Simulation summary

formula & space group & case & functional & remark & result \\
\hline
elementary step AlFI* → AlF* + I* at the Al/Rh-terminated (110) surface of RhAl & - & - & harmonic transition-state theory on rev-vdW-DF2 & this method missed its lab check on barriers; a pose with a barely broken bond is lower; DFT didn't follow the whole path & log10 of the rate constant of the forward reaction in s⁻¹ at 200 °C 12.1; log10 of the rate constant of the forward reaction in s⁻¹ at 300 °C 12.1; log10 of the rate constant of the forward reaction in s⁻¹ at 400 °C 12.1 \\
bare Cu(111) versus dried amorphous SiO2, with strained, exposed Si and 1.4 free OH per nm² & - & initial uptake of tetrakis(ethylmethylamido)hafnium with no inhibitor, precursor supplied at 10 Pa & transition-state theory on optB88-vdW//r2SCAN+rVV10 (no better than guessing on published processes) & r2SCAN+rVV10 missed its lab check on sticking probabilities; first steps on ideal surfaces, not a film's selectivity; one patch of a glass that a learned potential made; the slab has a lower form; this approach missed its lab check on selectivity; uptake on Cu(111) may be too high; uptake on dried SiO2 may be too high & log10 of the uptake rate on Cu(111) over that on dried SiO2 (150 °C) 0.0; log10 of the uptake rate on Cu(111) over that on dried SiO2 (250 °C) 0.0; log10 of the uptake rate on Cu(111) over that on dried SiO2 (350 °C) -0.3 \\
amorphous SiO2 after drying, with exposed, strained Si and a free OH coverage of 1.4 per nm² & - & reaction SnCl4 → SnCl3* + Cl*, simulation cell cross-section 1.45 nm² & optB88-vdW//r2SCAN+rVV10 & r2SCAN+rVV10 missed its lab check on barriers; an unconfirmed saddle; one patch of a glass that a learned potential made; the slab has a lower form & activation energy from the adsorbed state 0.57 eV; ΔE‡ relative to the separated reactants -0.37 eV \\
Hf0.5Zr0.5O2 (orthorhombic, (100) orientation) on SiO2 (amorphous) & - & Hf atom (bonded to 6 O at 2.10 to 2.18 Å; 2.2 Å from the defect's centre; 4.1 Å into the orthorhombic Hf0.5Zr0.5O2 from the interface) at an O vacancy (charge +1; spin moment 1 μB; 3.0 Å into the orthorhombic Hf0.5Zr0.5O2 from the interface) in a stack & PBEsol ΔSCF on HSE06 geometries & atoms' shifts narrowly missed their lab check; one small model of the interface; the alloy is an ordered stand-in; the frozen core made Hf's shifts 21% too large in test molecules & initial-state part of the Hf 4f shift (relative to the mean line inside the orthorhombic Hf0.5Zr0.5O2 without the defect) 0.16 eV; core-hole screening contribution to the Hf 4f BE shift, referenced to the average over interior sites of defect-free o-Hf0.5Zr0.5O2 -0.38 eV \\
Cl-covered Co(0001) (1.2 Cl atoms per nm² on the terrace) & - & etch step *CoCl2 + *Cl → CoCl3(g) (the Co is an adatom, and takes Cl from the terrace), 0.84 nm^2 surface supercell & r2SCAN+rVV10 & the saddle may be that of another motion & zero-point energy correction to the barrier height -0.02 eV \\
amorphous HfO2 surface with an initial OH density of 6.7 nm⁻², after uptake of 0.8 HCl nm⁻² & - & 1.20 nm^2 surface supercell & r2SCAN+rVV10 & a rebuilt layer, which a real surface needn't reach; from a provisional projection; one patch of a glass that a learned potential made & mean ICOHP per Cl–Hf bond, added Cl with 1 Hf neighbours -3.40 eV; average Cl–Hf ICOBI of added Cl atoms coordinated to 1 Hf 0.51 \\
indium monophosphide & F-43m & boron replacing indium at the phosphorus core of the Lomer edge dislocation, Burgers vector 1/2⟨110⟩, line along ⟨110⟩, glide plane (001), core structure: 5/7 ring, one defect per 16.7 Å of line & r2SCAN & the crystal between the cell's cores is strongly sheared & nearest-neighbor distance of B in bulk, q = 0 2.09 Å; Lowdin charge of B, bulk defect in charge state 0 -0.35 e; bulk defect relaxation volume (q = 0) -37.3 Å³ \\
gas-phase dissociative electron attachment e⁻ + SiMe3(NHMe) → SiMe3⁻ + NHMe & - & - & B2GP-PLYP-D3(BJ)//ωB97X-D3(BJ) & not checked against measurements & thermochemical threshold at 0 K 3.53 eV \\
single Bi atom on free-standing graphene with a six-atom vacancy (one ring removed) whose 6 edge atoms are each terminated by one F & - & adatom at its binding site & r2SCAN+rVV10 & this method missed its lab check & distance from the sheet's mid-plane 4.05 Å \\
amorphous HfO2 on monolayer MoS2 & - & Hf atom (bonded to 8 O at 2.06 to 2.30 Å; 5.6 Å into the amorphous HfO2 from the interface) in a stack & HSE06 on HSE06+D3(BJ) geometries & one small model of the interface & ground-state intrinsic atomic orbital (IAO) charge on the hafnium atom 1.53 e \\
bare, unpassivated (0001) surface of the α polymorph of Al2O3 & - & intact adsorbed Ru(EtCp)2, adsorbed at an areal density of 0.73/nm² & r2SCAN on r2SCAN+rVV10 geometries & - & vacuum level with the adsorbate relative to that of the adsorbate-free surface -1.10 eV \\
gaseous TaFCl3 & - & name: trichlorofluorotantalum & ωB97M-V//ωB97X-D3(BJ) & - & energy of the relaxed cation relative to the cation at the neutral geometry -0.69 eV \\